Relaxed structures from a DFT study of interstitial Pd in B4C (Cm)

They can include metastable forms and reference structures, such as a clean host or a free molecule. Learned potentials proposed many of the starting structures, and made any amorphous part.

A periodic cell (B252C63Pd, charge +1, net moment 1 μB), relaxed in r2SCAN:
316
Lattice="1.4589 0 13.2618 -10.6971 -8.391 -4.4211 10.6971 -8.391 4.4211" pbc="T T T"
B -8.318 -9.292 -3.077
B -8.322 -7.488 -3.075
B -5.374 -9.763 -2.147
B -5.369 -7.019 -2.143
B -4.499 -11.186 -1.63
B -8.878 -8.392 -1.63
B -4.495 -5.594 -1.624
B -6.292 -11.186 -1.518
B -6.291 -5.595 -1.51
C -5.241 -8.39 -1.318
B -2.219 -11.186 -0.841
B -6.586 -8.393 -0.845
B -2.209 -5.594 -0.836
C -3.556 -11.186 -0.335
C -7.927 -8.393 -0.346
C -3.549 -5.594 -0.334
C -2.647 -13.985 -0.022
B -0.014 -11.181 0.007
B -4.373 -8.388 0.004
C -2.642 -8.389 -0.019
B 0.004 -5.595 0.003
C -2.642 -2.799 -0.02
B 0.847 -15.354 0.538
B 0.847 -12.618 0.538
B -3.504 -12.548 0.526
B -7.873 -9.751 0.52
B -3.502 -9.826 0.528
B 0.864 -9.746 0.532
B -7.888 -7.032 0.511
B -3.501 -6.952 0.531
B 0.877 -7.029 0.524
B -3.5 -4.237 0.531
B 0.877 -4.16 0.524
B 0.863 -1.443 0.532
B -1.996 -14.886 1.348
B -1.997 -13.084 1.348
B 2.376 -12.091 1.346
B -6.363 -10.284 1.342
B 2.379 -10.287 1.344
B -1.996 -9.286 1.349
B -6.38 -6.494 1.331
B 2.395 -6.495 1.333
B 2.394 -4.694 1.333
B -1.996 -1.902 1.348
B -0.583 -15.884 1.446
B -0.583 -12.087 1.445
B -0.577 -10.272 1.441
B -4.944 -9.296 1.434
B -4.949 -7.475 1.435
B -1.992 -7.486 1.351
B -0.56 -6.503 1.439
B -0.561 -4.686 1.439
B -1.991 -3.701 1.35
B -0.577 -0.917 1.442
B 0.937 -15.363 2.277
B -3.432 -12.563 2.275
B 0.937 -12.607 2.277
B 5.328 -12.56 2.278
B -7.806 -9.77 2.267
B -3.43 -9.812 2.277
B 0.947 -9.764 2.276
B 5.324 -9.816 2.274
B -7.826 -7.02 2.255
B -3.429 -6.959 2.283
B 0.966 -7.016 2.267
B 5.324 -6.97 2.274
B -3.428 -4.228 2.282
B 0.966 -4.172 2.267
B 5.325 -4.218 2.274
B 0.948 -1.425 2.276
B -2.557 -13.985 2.793
B 1.818 -11.187 2.791
B -2.556 -8.387 2.796
B 6.198 -8.393 2.792
B 1.848 -5.595 2.779
B -2.554 -2.8 2.794
B 0.021 -11.183 2.91
B -4.357 -8.393 2.901
B 4.404 -8.394 2.904
B 0.069 -5.594 2.894
C 1.067 -13.985 3.093
C -3.3 -11.187 3.1
C 5.456 -11.189 3.103
C -7.696 -8.396 3.086
C 1.098 -8.386 3.095
C -3.274 -5.592 3.119
C 5.461 -5.594 3.096
C 1.101 -2.802 3.093
B -0.245 -2.77 3.548
B -0.273 -13.985 3.574
B -4.644 -11.2 3.567
B 4.111 -11.186 3.576
B -9.039 -8.392 3.563
B -0.248 -8.415 3.551
B 8.477 -8.393 3.579
B 4.12 -5.594 3.574
B -4.617 -5.596 3.67
C -6.049 -5.595 3.996
C -1.609 -13.985 4.084
C -5.983 -11.201 4.077
C 2.77 -11.186 4.075
C -1.582 -8.408 4.07
C 7.141 -8.393 4.086
C 2.783 -5.595 4.079
C -1.579 -2.777 4.067
B 1.937 -13.985 4.41
C 3.673 -13.985 4.388
B -2.431 -11.191 4.421
C -0.699 -11.188 4.4
B 6.324 -11.191 4.425
B -6.851 -8.425 4.413
C -5.102 -8.423 4.387
B 1.96 -8.391 4.418
C 3.689 -8.395 4.395
B 10.681 -8.398 4.429
B -2.303 -5.591 4.379
C -0.614 -5.593 4.381
B 6.322 -5.594 4.423
B 1.96 -2.798 4.417
C 3.689 -2.794 4.395
B -1.559 -12.626 4.946
B 2.809 -12.547 4.932
B -5.954 -9.856 4.94
B -1.555 -9.756 4.948
B 2.824 -9.829 4.942
B 7.194 -9.754 4.948
B -6.034 -6.984 4.905
B -1.467 -7.05 4.923
B 2.837 -6.957 4.94
B 7.193 -7.031 4.947
B 2.836 -4.233 4.94
B -1.466 -4.134 4.922
B -4.423 -7.658 5.738
B -0.053 -15.881 5.761
B 1.362 -14.895 5.839
B 1.362 -13.075 5.839
B 4.317 -13.085 5.752
B -0.053 -12.088 5.762
B -0.046 -10.287 5.767
B -4.443 -9.361 5.78
B 4.334 -9.296 5.763
B 4.339 -7.496 5.762
B 0.019 -6.491 5.761
B 0.019 -4.696 5.76
B -2.802 -4.63 5.849
B 4.339 -3.692 5.761
B 1.38 -1.891 5.85
B -0.045 -0.9 5.767
B -2.999 -12.103 5.855
B 5.749 -12.104 5.857
B -2.997 -10.299 5.858
B 5.753 -10.284 5.856
B -7.396 -9.329 5.851
B 1.38 -9.297 5.85
B -7.424 -7.511 5.858
B 1.408 -7.486 5.852
B -2.792 -6.534 5.852
B 5.753 -6.503 5.854
Pd -4.603 -5.602 5.886
B 5.752 -4.686 5.855
B 1.408 -3.702 5.851
B -1.484 -12.613 6.694
B 2.871 -12.559 6.676
B -5.888 -9.851 6.702
B -1.483 -9.77 6.698
B 2.892 -9.81 6.689
B 7.267 -9.767 6.697
B -1.396 -7.033 6.711
B 2.91 -6.969 6.69
B 7.266 -7.016 6.696
B -1.396 -4.151 6.711
B 2.909 -4.22 6.689
B -5.973 -7.03 6.757
B 3.721 -13.986 7.162
B -0.61 -11.191 7.213
B -5.015 -8.435 7.222
B 3.773 -8.391 7.207
B -0.526 -5.593 7.222
B 3.772 -2.798 7.206
B 1.946 -13.986 7.308
B -2.405 -11.194 7.328
B 6.342 -11.187 7.322
B -6.825 -8.437 7.34
B 1.979 -8.389 7.325
B 10.718 -8.396 7.332
B -2.293 -5.59 7.346
B 6.344 -5.595 7.327
B 1.978 -2.8 7.325
C -1.36 -13.984 7.518
C -5.74 -11.208 7.53
C 3.005 -11.184 7.51
C -1.34 -8.397 7.532
C 7.398 -8.392 7.521
C 3.046 -5.594 7.508
C -1.337 -2.788 7.532
C -5.832 -5.595 7.656
B 1.662 -11.187 7.986
B -2.69 -8.403 8
B 6.054 -8.381 7.988
B 1.718 -5.594 8.013
C 0.331 -11.189 8.507
C -4.039 -8.394 8.49
C 4.716 -8.381 8.499
C 0.385 -5.594 8.524
B -0.497 -13.985 8.841
C 1.236 -13.985 8.815
B -4.861 -11.191 8.843
C -3.129 -11.189 8.817
B 3.853 -11.159 8.836
C 5.603 -11.161 8.81
C -7.525 -8.406 8.825
C 1.252 -8.39 8.822
B 8.266 -8.388 8.842
C 9.998 -8.39 8.821
C -3.106 -5.593 8.817
B 3.896 -5.595 8.841
C 5.627 -5.595 8.82
C 1.252 -2.799 8.822
B -0.476 -8.395 8.852
B -4.864 -5.595 8.888
B -0.475 -2.794 8.853
B 4.671 -12.601 9.326
B 0.372 -15.421 9.367
B -3.989 -12.625 9.367
B 0.374 -12.549 9.367
B -3.986 -9.754 9.365
B 0.387 -9.83 9.373
B 9.143 -9.822 9.368
B 4.746 -9.727 9.363
B -3.982 -7.035 9.366
B 0.398 -6.956 9.375
B 4.765 -7.027 9.366
B 9.138 -6.952 9.367
B -3.981 -4.154 9.366
B 0.398 -4.233 9.375
B 4.765 -4.164 9.367
B 0.387 -1.359 9.373
B 1.871 -14.887 10.191
B 1.874 -13.085 10.191
B -2.482 -12.085 10.183
B 6.308 -11.925 10.158
B -2.478 -10.285 10.186
B 6.255 -10.219 10.202
B 1.888 -9.283 10.19
B 1.899 -7.491 10.194
B -2.473 -6.495 10.188
B 6.274 -6.494 10.188
B -2.474 -4.693 10.188
B 6.274 -4.695 10.188
B 1.899 -3.699 10.194
B 1.886 -1.908 10.19
B -1.071 -14.893 10.272
B -1.071 -13.076 10.272
B 3.28 -12.073 10.28
B -5.433 -10.278 10.273
B 3.304 -10.254 10.273
B -1.056 -9.297 10.279
B 7.701 -9.281 10.279
B -1.051 -7.48 10.277
B 7.698 -7.476 10.276
B -5.428 -6.508 10.291
B 3.321 -6.503 10.275
B 3.32 -4.687 10.275
B -1.051 -3.709 10.277
B -1.056 -1.892 10.28
B 0.438 -15.409 11.116
B 0.44 -12.561 11.116
B 0.457 -9.812 11.121
B 9.215 -9.807 11.118
B 4.812 -9.732 11.123
B 0.462 -6.967 11.121
B 4.836 -7.011 11.115
B 9.213 -6.965 11.115
B 0.461 -4.222 11.122
B 4.836 -4.179 11.115
B 0.457 -1.377 11.121
B 4.731 -12.557 11.182
B 1.298 -13.985 11.634
B 5.69 -11.149 11.642
B 1.332 -8.39 11.639
B 10.087 -8.387 11.633
B 5.713 -5.595 11.633
B 1.332 -2.8 11.639
B -0.485 -13.985 11.742
B 8.292 -8.385 11.749
B 3.915 -5.596 11.742
B 3.879 -11.148 11.761
B -0.462 -8.388 11.751
B -0.463 -2.802 11.751
C 0.582 -11.187 11.944
C 0.592 -5.595 11.947
C 4.958 -8.373 11.951
B 8.01 -11.175 12.422
B 3.617 -8.373 12.432
B 7.995 -5.594 12.418
B 3.616 -2.817 12.432
B 3.527 -13.988 12.509
C 6.661 -11.185 12.913
C 2.277 -8.392 12.928
C 11.026 -8.391 12.93
C 6.658 -5.595 12.926
C 2.277 -2.797 12.928
C 2.189 -13.986 12.952
C 3.175 -11.176 13.245
C 7.568 -8.39 13.238
C 3.197 -5.595 13.231
B 5.837 -8.389 13.265
B 6.712 -9.826 13.787
B 6.708 -6.955 13.788
B 8.219 -9.294 14.607
B 8.214 -7.493 14.605
B 5.269 -13.073 14.712
B 5.265 -9.302 14.694
B 5.268 -7.485 14.695
B 5.269 -3.705 14.695
C 11.278 -8.392 16.365

A periodic cell (B96C24Pd, charge +3, net moment 1 μB), relaxed in r2SCAN:
121
Lattice="-4.8622 0 8.8409 -8.7521 -5.594 -0.0004 8.7521 -5.594 0.0004" pbc="T T T"
C -2.665 -8.415 0.009
B -4.38 -2.824 0.026
C -2.657 -2.811 0
B 4.37 -2.808 0.032
B -0.007 -0.021 0.007
B 0.006 -5.616 0.053
B 0.853 -9.769 0.528
B 0.876 -7.058 0.532
B -3.512 -4.255 0.547
B 0.876 -4.172 0.535
B 0.856 -1.456 0.528
B -3.519 -6.97 0.553
B 5.237 -6.977 0.556
B 5.238 -4.25 0.559
B -6.392 -6.514 1.336
B -6.39 -4.711 1.336
B -0.593 -10.297 1.438
B -2.007 -9.305 1.369
B -2.001 -7.507 1.367
B 3.799 -7.505 1.45
B 2.388 -6.52 1.351
B 2.387 -4.713 1.354
B -1.996 -3.721 1.362
B -2.004 -1.924 1.36
B -0.591 -0.929 1.439
B -4.965 -7.493 1.455
B -0.569 -6.529 1.459
B -0.57 -4.705 1.458
B -4.96 -3.729 1.454
B 3.796 -3.722 1.454
B 0.922 -9.778 2.269
B -3.442 -6.985 2.299
B 0.955 -7.041 2.275
B -3.434 -4.239 2.29
B 0.951 -4.195 2.274
B 5.313 -4.238 2.297
B -3.436 -1.393 2.293
B 0.924 -1.447 2.266
B -6.983 -5.614 2.746
B -2.57 -8.406 2.818
B 1.83 -5.62 2.79
B -2.567 -2.815 2.811
B -4.371 -8.419 2.915
B -8.755 -5.615 2.909
B 0.059 -5.615 2.908
B -4.361 -2.813 2.917
C 1.072 -8.409 3.098
C -3.26 -5.605 3.122
C 5.453 -5.612 3.11
C 1.061 -2.824 3.084
B -4.647 -5.623 3.473
B -0.288 -2.778 3.533
B -0.279 -8.438 3.55
B 4.106 -5.621 3.556
C -6.025 -5.612 4.007
C -1.605 -8.416 4.094
C 2.77 -5.629 4.084
C -1.605 -2.793 4.088
C -5.131 -8.454 4.382
B 1.897 -8.379 4.427
C -9.465 -5.609 4.408
B -2.316 -5.6 4.387
C -0.627 -5.608 4.394
B 1.87 -2.867 4.415
C -5.089 -2.805 4.398
B -2.442 -0.017 4.428
B -1.48 -7.068 4.942
B -6.083 -7.003 4.885
B 2.809 -6.967 4.948
B 2.794 -4.286 4.941
B -6.03 -4.235 4.89
B -1.48 -4.138 4.936
B -1.567 -9.769 4.96
B -1.57 -1.449 4.957
B -4.535 -7.706 5.737
B -4.451 -9.382 5.798
B -8.836 -6.51 5.78
B -0.007 -6.504 5.78
B -8.823 -4.716 5.781
B -0.02 -4.734 5.769
B -4.396 -3.573 5.753
B -4.441 -1.864 5.793
B -2.999 -10.306 5.869
B -7.444 -7.529 5.865
B 1.384 -7.495 5.868
B -2.746 -6.446 5.895
Pd -4.618 -5.675 5.853
B -2.813 -4.658 5.878
B -7.414 -3.713 5.867
B 1.371 -3.738 5.869
B -3.005 -0.917 5.869
B -1.498 -9.78 6.713
B -1.404 -7.054 6.736
B 2.878 -6.975 6.715
B 2.859 -4.276 6.715
B -1.407 -4.152 6.74
B -1.5 -1.437 6.714
B -6.005 -7.051 6.773
B -5.96 -4.193 6.774
B -9.389 -5.609 7.23
B -5 -2.79 7.243
B -5.03 -8.459 7.25
B -11.178 -5.611 7.341
B -0.532 -5.607 7.252
B -6.843 -8.467 7.364
B -2.29 -5.592 7.397
B -6.817 -2.776 7.359
C -1.356 -8.415 7.549
C 3.012 -5.625 7.532
C -1.346 -2.797 7.549
C -5.773 -5.608 7.623
B -2.703 -8.432 8.029
B -7.143 -5.623 8.024
B -2.691 -2.793 8.035
B 1.696 -5.624 8.074
C -4.056 -8.41 8.501
C -8.465 -5.614 8.532
C -4.043 -2.816 8.509
C 0.358 -5.611 8.556
C -11.899 -5.611 8.818
C -3.104 -5.609 8.835

A periodic cell (B252C63Pd, charge +3, net moment 1 μB), relaxed in r2SCAN with forces of up to 0.25 eV/Å left:
316
Lattice="1.4589 0 13.2618 -10.6971 -8.391 -4.4211 10.6971 -8.391 4.4211" pbc="T T T"
B -8.291 -9.286 -3.075
B -8.311 -7.484 -3.083
B -5.379 -7.017 -2.152
B -5.359 -9.763 -2.15
B -4.479 -11.188 -1.634
B -8.857 -8.363 -1.617
B -4.513 -5.596 -1.638
B -6.26 -11.188 -1.52
B -6.306 -5.594 -1.518
C -5.231 -8.392 -1.325
B -6.571 -8.365 -0.86
B -2.225 -5.605 -0.855
B -2.209 -11.188 -0.843
C -3.547 -11.188 -0.334
C -7.908 -8.381 -0.332
C -3.569 -5.604 -0.347
C -2.645 -13.982 -0.023
B -0.007 -11.188 -0.002
B -4.375 -8.394 0.003
C -2.645 -8.393 -0.023
C -2.702 -2.796 -0.036
B 0.886 -15.333 0.521
B 0.867 -12.622 0.523
B -3.501 -12.546 0.529
B -3.501 -9.83 0.529
B 0.867 -9.754 0.524
B -7.814 -9.714 0.537
B -7.875 -7.02 0.528
B -3.508 -6.961 0.523
B 0.886 -7.042 0.521
B -3.59 -4.267 0.519
B 0.903 -4.167 0.519
B 0.898 -1.425 0.52
B -1.997 -14.88 1.344
B -1.994 -13.083 1.347
B 2.377 -12.088 1.343
B 2.376 -10.288 1.343
B -1.994 -9.292 1.347
B -1.998 -7.497 1.344
B 2.385 -6.499 1.337
B 2.41 -4.698 1.346
B -2.124 -3.758 1.29
B -0.565 -15.852 1.431
B -0.576 -12.096 1.432
B -6.343 -10.277 1.361
B -0.576 -10.28 1.433
B -4.934 -9.295 1.444
B -4.951 -7.483 1.435
B -6.374 -6.492 1.351
B -0.565 -6.523 1.434
B -0.559 -4.768 1.411
B -0.577 -0.834 1.402
B 0.953 -15.339 2.275
B -3.427 -12.561 2.28
B 0.941 -12.606 2.271
B 5.31 -12.564 2.268
B -3.427 -9.814 2.28
B 0.941 -9.771 2.271
B 5.311 -9.812 2.268
B -7.779 -9.745 2.297
B -7.813 -7.013 2.275
B -3.435 -6.97 2.272
B 0.955 -7.038 2.278
B 5.319 -6.968 2.27
B -3.52 -4.233 2.275
B 1.036 -4.193 2.321
B 5.339 -4.221 2.271
B 1.029 -1.4 2.32
Pd -0.665 -2.821 2.416
B -2.554 -13.986 2.794
B 1.812 -11.188 2.789
B -2.554 -8.389 2.794
B 6.185 -8.389 2.784
B 1.845 -5.622 2.807
B 0.017 -11.189 2.903
B -4.351 -8.391 2.91
B 4.392 -8.391 2.903
B 0.044 -5.623 2.914
B -2.73 -2.792 2.901
C 1.074 -13.978 3.096
C -3.301 -11.188 3.103
C 5.423 -11.188 3.088
C -7.684 -8.387 3.107
C 1.074 -8.399 3.097
C -3.329 -5.599 3.103
C 5.467 -5.592 3.095
C 1.153 -2.789 3.213
B -0.269 -13.96 3.573
B -4.636 -11.188 3.595
B 4.078 -11.188 3.562
B -9.018 -8.36 3.614
B -0.269 -8.416 3.575
B 8.473 -8.38 3.568
B -4.672 -5.61 3.586
B 4.129 -5.619 3.564
C -1.606 -13.985 4.084
C -5.983 -11.188 4.091
C 2.749 -11.188 4.087
C -1.606 -8.391 4.084
C 7.129 -8.382 4.075
C -6.007 -5.594 4.088
C 2.792 -5.604 4.091
C -1.798 -2.8 4.174
B 1.935 -13.983 4.419
C 3.668 -13.983 4.397
B -2.432 -11.188 4.423
C -0.701 -11.188 4.398
B 6.275 -11.187 4.406
B -6.807 -8.393 4.43
C -5.076 -8.391 4.398
B 1.936 -8.393 4.42
C 3.668 -8.393 4.397
B -2.455 -5.608 4.414
C -0.717 -5.605 4.374
B 6.323 -5.59 4.423
B 2.109 -2.798 4.426
C 3.766 -2.797 4.419
B 0.335 -2.781 4.7
B -1.562 -12.623 4.948
B 2.795 -12.547 4.947
B -1.562 -9.753 4.948
B 2.795 -9.83 4.947
B 7.107 -9.717 4.941
B -5.941 -6.955 4.949
B -1.563 -7.032 4.937
B 7.19 -7.024 4.944
B -1.616 -4.157 4.945
B -5.935 -9.827 4.952
B 2.823 -6.966 4.95
B 2.879 -4.271 4.958
B -0.04 -15.898 5.741
B 8.589 -10.207 5.715
B -0.041 -6.48 5.744
B -0.108 -4.651 5.698
B -0.108 -0.945 5.693
B 1.372 -14.903 5.846
B 4.292 -13.089 5.76
B -0.055 -12.089 5.766
B 5.686 -12.097 5.849
B -0.055 -10.288 5.767
B 5.688 -10.279 5.848
B -4.425 -9.293 5.766
B 4.292 -9.287 5.76
B -4.427 -7.494 5.766
B 1.372 -7.474 5.847
B 4.324 -7.493 5.773
B 4.353 -3.707 5.782
B 1.357 -13.084 5.854
B -3.004 -12.097 5.855
B -3.005 -10.28 5.855
B -7.379 -9.302 5.861
B 1.358 -9.293 5.854
B -7.381 -7.485 5.86
B -3.006 -6.507 5.853
B 5.747 -6.501 5.856
B -3.032 -4.695 5.863
B 5.762 -4.689 5.865
B 1.419 -3.695 5.851
B 1.425 -1.899 5.853
B -1.487 -12.613 6.694
B 2.87 -12.563 6.697
B -5.86 -9.814 6.698
B -1.488 -9.763 6.695
B 2.87 -9.813 6.697
B 7.178 -9.749 6.697
B -5.861 -6.968 6.696
B -1.469 -7.006 6.689
B 2.883 -6.972 6.697
B 7.261 -7.013 6.693
B -1.516 -4.169 6.705
B 2.916 -4.239 6.718
B 3.75 -13.984 7.216
B -0.614 -11.188 7.214
B -4.983 -8.392 7.213
B 3.75 -8.393 7.216
B -0.602 -5.569 7.209
B 3.769 -2.797 7.236
B 1.955 -13.989 7.326
B -2.408 -11.189 7.326
B 6.234 -11.185 7.324
B -6.776 -8.389 7.326
B 1.955 -8.388 7.326
B 10.736 -8.365 7.328
B -2.412 -5.594 7.327
B 6.346 -5.594 7.331
B 1.977 -2.797 7.355
C -1.352 -14 7.51
C -5.723 -11.188 7.523
C 2.999 -11.188 7.52
C -1.353 -8.377 7.511
C 7.367 -8.383 7.525
C -5.735 -5.595 7.519
C 3.012 -5.597 7.528
C -1.367 -2.797 7.518
B 1.658 -11.188 8
B -2.695 -8.396 7.997
B 6.024 -8.373 8.008
B 1.678 -5.625 8.036
C 0.324 -11.188 8.51
C -4.034 -8.393 8.502
C 4.689 -8.392 8.51
C 0.329 -5.585 8.5
B -0.492 -13.989 8.84
C 1.239 -13.988 8.817
B -4.857 -11.188 8.845
C -3.125 -11.188 8.816
C 5.573 -11.188 8.825
B -9.222 -8.38 8.826
C -7.493 -8.386 8.815
B -0.492 -8.388 8.841
C 1.238 -8.388 8.817
B 8.242 -8.378 8.834
C 9.979 -8.38 8.791
B -4.867 -5.595 8.837
C -3.132 -5.595 8.816
C 5.621 -5.594 8.819
B -0.495 -2.797 8.845
C 1.239 -2.797 8.827
B 3.854 -11.189 8.851
B 3.89 -5.593 8.851
B 0.378 -15.422 9.366
B -3.98 -12.623 9.364
B 0.378 -12.55 9.367
B 4.735 -12.626 9.372
B -3.981 -9.752 9.365
B 0.378 -9.826 9.367
B 4.735 -9.751 9.372
B 9.082 -9.832 9.363
B -3.991 -7.032 9.362
B 0.378 -6.955 9.366
B 4.756 -7.031 9.37
B 9.134 -6.954 9.357
B -3.997 -4.159 9.363
B 0.381 -4.233 9.372
B 4.762 -4.158 9.373
B 0.381 -1.362 9.371
B 1.891 -14.89 10.186
B 1.886 -13.089 10.187
B -2.47 -12.087 10.179
B 6.247 -12.09 10.188
B -2.471 -10.287 10.179
B 6.246 -10.287 10.187
B 1.886 -9.287 10.187
B 1.891 -7.486 10.187
B -2.484 -6.492 10.182
B 6.27 -6.492 10.186
B -2.488 -4.693 10.184
B 6.272 -4.692 10.186
B 1.892 -3.699 10.195
B 1.891 -1.896 10.195
B -1.064 -14.897 10.275
B -1.06 -13.081 10.273
B 3.298 -12.098 10.283
B -5.416 -10.28 10.281
B 3.298 -10.279 10.284
B -1.06 -9.295 10.274
B 7.666 -9.292 10.283
B -1.064 -7.479 10.276
B 7.691 -7.479 10.274
B -5.432 -6.501 10.271
B 3.316 -6.5 10.281
B 3.317 -4.683 10.282
B -1.066 -3.706 10.275
B -1.066 -1.887 10.275
B 0.452 -15.408 11.114
B 0.454 -12.565 11.114
B 4.819 -12.611 11.119
B 0.454 -9.811 11.115
B 4.819 -9.765 11.119
B 9.181 -9.817 11.125
B 0.452 -6.968 11.115
B 4.837 -7.017 11.117
B 9.229 -6.98 11.109
B 0.45 -4.219 11.122
B 4.838 -4.171 11.119
B 0.451 -1.373 11.121
B 1.328 -13.988 11.633
B 5.694 -11.188 11.633
B 1.328 -8.388 11.633
B 10.096 -8.418 11.628
B 5.715 -5.593 11.634
B 1.326 -2.797 11.643
B -0.467 -13.986 11.746
B -0.467 -8.39 11.747
B 8.285 -8.393 11.747
B 3.922 -5.596 11.746
B -0.481 -2.796 11.746
B 3.898 -11.188 11.751
C 0.588 -11.188 11.935
C 4.961 -8.389 11.94
C 0.583 -5.594 11.945
B 3.618 -13.975 12.41
B 7.984 -11.188 12.428
B 3.617 -8.401 12.41
B 8.003 -5.59 12.417
B 3.629 -2.795 12.402
C 2.28 -13.982 12.92
C 6.646 -11.188 12.921
C 2.28 -8.394 12.921
C 11.027 -8.401 12.92
C 6.664 -5.592 12.923
C 2.292 -2.796 12.928
C 3.185 -11.188 13.24
C 7.565 -8.392 13.236
B 1.474 -5.604 13.247
C 3.205 -5.599 13.236
B 5.83 -8.391 13.258
B 6.7 -9.827 13.784
B 6.707 -6.953 13.782
B 8.209 -9.292 14.605
B 8.213 -7.493 14.603
B 5.256 -13.079 14.692
B 5.256 -9.297 14.692
B 5.266 -7.485 14.693
B 5.283 -3.704 14.702
C 11.281 -8.39 16.366
